At the r2SCAN meta-GGA level, GdBiV$_2$O$_8$ (I$\bar{4}$m2) (remark: the magnetic order is undecided) shows a net moment of 0.58 μB per atom.

According to r2SCAN+rVV10, AgTe$_4$ (C2) has a net moment of 0.00 μB per atom.

According to r2SCAN meta-GGA, Nb$_2$Ge (Pnma) has a net moment of 0.00 μB per atom.

According to r2SCAN meta-GGA, Y4ScRu3 (P4/mmm) (remark: the magnetic order is undecided) has a net moment of 0.00 μB per atom.

At the r2SCAN meta-GGA level, Y2Zr2N3 (C2/m) shows a net moment of 0.00 μB per atom.

At the r2SCAN meta-GGA level, Ca$_3$NdO$_4$ (R$\bar{3}$m) (remark: 4f moments left out) shows a net moment of 0.00 μB per atom.

According to HSE06+D3, ZnAl$_2$Se$_3$ (P3m1) has a net moment of 0.00 μB per atom.

At the r2SCAN meta-GGA level, Sc$_4$Ir$_8$Al$_3$Si (Pm$\bar{3}$m) shows a net moment of 0.00 μB per atom.

At the r2SCAN+rVV10 level, Tl$_9$BiTe$_6$ (I4/m) shows a net moment of 0.00 μB per atom.

According to r2SCAN+rVV10, LiIn$_4$P$_3$Te$_2$ (I$\bar{4}$m2) has a net moment of 0.00 μB per atom.

According to r2SCAN+rVV10, ZnSnP2 (Pmc21) has a net moment of 0.00 μB per atom.

According to r2SCAN meta-GGA, B2 MgAg (Pm$\bar{3}$m) has a net moment of 0.00 μB per atom.

At the r2SCAN meta-GGA level, zeta-Mn2N (Pbcn) shows a net moment of 0.00 μB per atom.

At the r2SCAN+rVV10 level, SrCa$_7$Sb$_8$S$_{16}$F$_8$ (P1) shows a net moment of 0.00 μB per atom.

At the r2SCAN meta-GGA level, AlNbO$_3$ (P$\bar{6}$m2) shows a net moment of 0.00 μB per atom.

At the r2SCAN meta-GGA level, IrOs2Te6 (Pnma) shows a net moment of 0.00 μB per atom.

According to r2SCAN meta-GGA, TaVB2 (Amm2) has a net moment of 0.00 μB per atom.

At the r2SCAN meta-GGA level, Au4Al3 (Im-3m) shows a net moment of 0.00 μB per atom.

According to r2SCAN+U, Tl3MnO4 (P63) has a net moment of 0.25 μB per atom.

At the r2SCANh level, trirutile-type magnesium bismuthate shows a net moment of 0.00 μB per atom.

At the r2SCAN meta-GGA level, Sr$_2$GeB$_2$O$_7$ (P$\bar{4}$2$_1$m) shows a net moment of 0.00 μB per atom.

According to r2SCAN meta-GGA, Mg$_2$Mn(CN$_2$)$_3$ (P$\bar{3}$m1) has a net moment of 0.00 μB per atom.

According to r2SCAN meta-GGA, Ti2Nb2V3Zn5 (P-6m2) (remark: the magnetic order is undecided) has a net moment of 0.14 μB per atom.

At the r2SCAN+U level, NiPdO$_2$ (I4$_1$22) shows a net moment of 0.00 μB per atom.